Calculated properties

Compound	Symmetry	Case	Theory	Remark	Result
SiO2 (amorphous, OH surface density 4.1/nm²)	-	etch step (*O)3SiF + Cl2(g) → (*O)2SiClF + *OCl (Cl2 breaking the Si-O back bond), at the Si that starts bonded to F at 1.58, O at 1.60, O at 1.61 and O at 1.63 Å, whose 1.63 Å bond breaks, 1.45 nm² cell	HSE06-D3(BJ)//r²SCAN+rVV10 with a ωB97M-V cluster correction	r2SCAN+rVV10 missed its lab check on barriers; a lower path may exist; one patch of a glass that a learned potential made; one site of one small amorphous model; the reference surface relaxed to a lower form; the surface is metastable, as it has a lower form	E_act (adsorbed reactants → TS) 3.83 eV; energy of the transition state with respect to the infinitely separated reactants 3.38 eV; back-reaction barrier 2.72 eV; effective barrier (largest energy rise from an earlier to a later state along the pathway) 3.83 eV
B-tantalum pentoxide	C2/c	Mo_Ta	DD-RSH-CAM	-	d_min(Mo–O), q = +1 1.70 Å; distance of the Mo atom from the lattice site, charge +1 0.03 Å; d_min(Mo–O), q = 0 1.70 Å; distance of the Mo atom from the lattice site, charge 0 0.05 Å; d_min(Mo–O), q = -1 1.84 Å; distance of the Mo atom from the lattice site, charge -1 0.09 Å
InGaZnO4 (IGZO)	P2/m	(N_O–H_i) defect complex, Ga and Zn ordered in rows, charge 0, Cs symmetry, local vibrational mode: the highest of 3, mainly a stretch of N-H	PBEsol at r²SCAN's lattice	-	vibrational frequency in the harmonic approximation 3356 cm⁻¹
wurtzite Al0.67Sc0.33N with Si on 2.08% of the cation sites and C on 2.08% of the anion sites	-	stress-free, one quasi-random Al31Sc16SiCN47 cell, single domain	r²SCAN+rVV10	not checked against measurements	second-order elastic constant C11 314 GPa; second-order elastic constant C12 153 GPa; second-order elastic constant C13 134 GPa; second-order elastic constant C33 211 GPa; second-order elastic constant C44 104 GPa
TiAl (titanium aluminide)	P4/mmm	F_i, most stable site, F next to 1 Al and 4 Ti, F taken from HF with release of H2	RPBE on rescaled r²SCAN geometries	not checked against measurements; run without spin, though r2SCAN would give the crystal moments	heat of solution without zero-point correction 1.25 eV; solution energy including r2SCAN zero-point energy 1.21 eV
a shorted capacitor of polar (Pca21) Hf0.5Zr0.5O2 (111) between Ru(0001) electrodes	-	6 cation planes thick, ordered alloy, at +2% biaxial strain, hcp Ru strained to fit the film, abrupt single-domain model, polarization counted from cubic fluorite	LDA on r²SCAN+rVV10 geometries	the same calculation in HSE06 missed its lab check	n-type Schottky barrier with polarisation pointing away from the interface 1.52 eV; conduction-band offset from the electrode Fermi level (P toward the interface) 1.69 eV; p-type Schottky barrier with polarisation pointing away from the interface 2.38 eV; hole barrier height for polarization directed toward the interface 2.22 eV
surface reaction Cp_ad → cyclo[CCHCHCHCH]_ad + H_ad on HfN(100) terminated by Hf and N	-	-	RPBE//rev-vdW-DF2	the program warned about an electronic state	activation barrier relative to the adsorbed reactant 1.57 eV
gas-phase reaction TaF5(OH2)⁻ → TaF5⁻ + H2O	-	-	ωB97M-V//ωB97X-D3(BJ)	not checked against measurements	dissociation energy at 0 K 0.45 eV
neutral Sc atom interacting with a neutral Hf atom in vacuum	-	lowest electronic state found, spin-unrestricted	scalar-relativistic LDA	unlike r2SCAN's	number of unpaired electrons (nα − nβ) at r = 0.9 Å 1
amorphous In-Zn oxide (In:Zn = 1:1)	-	O atom (bonded to 2 In and 1 Zn; 2.57 Å from the defect) at an O vacancy (charge +2; the missing O was bonded to 2 In and 1 Zn; nearest metals In at 2.1 Å, Zn at 2.2 Å, In at 2.3 Å, Zn at 2.9 Å and In at 2.9 Å)	HSE06 on r²SCAN geometries	such values missed their lab check; a learned potential made the glass	¹⁷O quadrupolar coupling constant C_Q 5.99 MHz
Ge (germanium)	-	H interstitial migration, path: the lowest for long-range travel, charge -1	r2SCAN meta-GGA	this method missed its lab check	migration volume ΔVm = ∂Em/∂P 0.3 Å^3; dE_m/dε for in-plane biaxial strain, (001) plane (ε > 0 in tension) -2 meV/%; minimum strain derivative of the migration barrier over orientations, uniaxial stress along [110] (tensile strain positive) -19 meV/%; largest (most positive) strain coefficient of the migration energy among orientations, under uniaxial tension along [110] 17 meV/%
a free-standing (001) film of 6 cation layers cut from polar orthorhombic (Pca21) Hf0.5Zr0.5O2	-	polar axis c, Hf and Zr in alternate planes, with 1 × (F⁻ added on the positive face and O replaced by F on the negative face) per 26 Å² cell	r²SCAN+rVV10	not checked against measurements	mean cation q_Bader (cation layer 1 from the +P face) 2.64 e; mean cation q_Bader (cation layer 2 from the +P face) 2.67 e; mean cation q_Bader (cation layer 3 from the +P face) 2.67 e; mean cation q_Bader (cation layer 4 from the +P face) 2.67 e; mean cation q_Bader (cation layer 5 from the +P face) 2.67 e; mean cation q_Bader (cation layer 6 from the +P face) 2.64 e
H-transfer step from adsorbed CH3NH2 to the Ni(111) surface, CH3NH2* → CH2NH2* + H*	-	-	rev-vdW-DF2	-	C-H bond length in the transition state (breaking bond) 1.51 Å; ν_imag of the transition state (magnitude, slab frozen) 1003 cm⁻¹; net charge on the adsorbate at the saddle point (Bader partitioning) -0.01 e; zero-point vibrational energy correction to the forward reaction barrier -0.18 eV
gaseous WCl5(NCO)	-	name: pentachloro(isocyanato)tungsten	binary-encounter-Bethe (BEB) theory on Hartree-Fock orbitals with an ωB97M-V threshold	not checked against measurements; Hartree-Fock's electronic state may differ from DFT's	electron collisional ionisation rate coefficient in a Maxwellian plasma with kT_e = 2 eV 3e-16 m³/s; electron collisional ionisation rate coefficient in a Maxwellian plasma with kT_e = 3 eV 3.1e-15 m³/s; electron collisional ionisation rate coefficient in a Maxwellian plasma with kT_e = 5 eV 2.4e-14 m³/s; electron collisional ionisation rate coefficient in a Maxwellian plasma with kT_e = 10 eV 1.4e-13 m³/s
W(110) (bare) against a-Si3N4 terminated by NH2 at 4.3 per nm² and NH at 4.3 per nm²	-	initial uptake of tetrakis(dimethylamido)hafnium after the inhibitor benzaldehyde (100 Pa; a full layer wherever it stays), precursor at 10 Pa	transition-state theory on rev-vdW-DF2//r²SCAN+rVV10 (no better than guessing on published processes)	this method missed its lab check on sticking probabilities; first steps on ideal surfaces, not a film's selectivity; one patch of a glass that a learned potential made; the slab has a lower form; this approach missed its lab check on selectivity; uptake on W(110) may be too high	lg of the substrate-to-substrate uptake rate ratio, W(110) divided by Si3N4, T = 150 °C -4.3; lg of the substrate-to-substrate uptake rate ratio, W(110) divided by Si3N4, T = 250 °C -3.5; lg of the substrate-to-substrate uptake rate ratio, W(110) divided by Si3N4, T = 350 °C -2.9
Si2H6 adsorbed on bare monoclinic ZrO2(-111)	-	coverage 0.75 per nm², intact	HSE06-D3//r²SCAN+rVV10	not checked against measurements; at best metastable, as a reacted form is lower in r2SCAN+rVV10	electronic adsorption energy ΔE_ads, exothermic negative -1.28 eV
gaseous Ru(PhEt)(C4H6)	-	name: (butadiene)(ethylbenzene)ruthenium	B2GP-PLYP-D3(BJ)//ωB97X-D3(BJ)	not checked against measurements; the ion is at best metastable	adiabatic EA -0.72 eV; VDE (anion) 0.08 eV
amorphous Al2O3 with 7.2 OH per 100 Å² of surface	-	reaction Mo(CO)6 → Mo(CO)5* + CO at a full inhibitor layer of butylphosphonic acid (bound by BuPO3H2 + OH* → PC4H10O3* + H2O; 5.4 per nm²), 1.11 nm² cell, gas at 10 Pa	transition-state theory on ωB97M-V//r²SCAN+rVV10	not checked against measurements; a structure isn't fully relaxed; from a constrained structure, not a true saddle; one patch of a glass that a learned potential made; the final products' energy is unknown; the reference layer relaxed to a lower form; the slab has a lower form; with estimated vibrations	log10 of the net turnover frequency in s⁻¹ at 150 °C, neglecting competing reactions -143.3; log10 of the net turnover frequency in s⁻¹ at 250 °C, neglecting competing reactions -116.0; log10 of the net turnover frequency in s⁻¹ at 350 °C, neglecting competing reactions -97.4
CH2C(C)CH on N-terminated ε-TaN(10-11)	-	-	r²SCAN+rVV10//rev-vdW-DF2	the same calculation in rev-vdW-DF2 missed its lab check	ΔEf [CH4(g)/H2(g) reference] 4.41 eV
reaction Ni(PF3)4* → Ni(PF3)3* + PF3* on Al/Ni-terminated NiAl(110) precovered with 4.9 Al(CH3) per nm²	-	1.64 nm² cell	rev-vdW-DF2	this method puts whole depositions too far uphill	reaction energy with each species adsorbed separately -1.03 eV
the gas-phase ligand exchange WF6 + SiCl4 → WClF5 + SiCl3F	-	-	ωB97M-V//ωB97X-D3(BJ)	not checked against measurements	molar reaction enthalpy ΔrH at T = 298 K -9.3 kJ/mol; ΔGr at 1 bar and 100 °C -18.8 kJ/mol; ΔGr at 1 bar and 200 °C -21.4 kJ/mol; ΔGr at 1 bar and 300 °C -23.9 kJ/mol; ΔGr at 1 bar and 400 °C -26.4 kJ/mol
the reaction Zn(hfac)* → Zn* + hfac* on Ir(111)	-	hfac: hexafluoroacetylacetonate	optB88-vdW//rev-vdW-DF2	this method puts whole depositions too far uphill	reaction energy with each species adsorbed separately 0.41 eV
gas-phase abstraction TiCpCl3 + CH3 → TiCpCl2 + CH3Cl	-	-	transition-state theory with Eckart tunneling on PBE0-D3(BJ)//ωB97X-D3(BJ)	not checked against measurements	common logarithm of the high-pressure limiting rate coefficient in cm³ molecule⁻¹ s⁻¹ at 100 °C -17.5; common logarithm of the high-pressure limiting rate coefficient in cm³ molecule⁻¹ s⁻¹ at 200 °C -16.6; common logarithm of the high-pressure limiting rate coefficient in cm³ molecule⁻¹ s⁻¹ at 300 °C -16.1; common logarithm of the high-pressure limiting rate coefficient in cm³ molecule⁻¹ s⁻¹ at 400 °C -15.7
gas-phase dissociative ionization e⁻ + HCOOMe → CH2OCHO + H⁺ + 2 e⁻	-	parent molecule: methyl formate	PBE0-D3(BJ)//ωB97X-D3(BJ)	-	reaction threshold energy from thermochemistry at 0 K 17.68 eV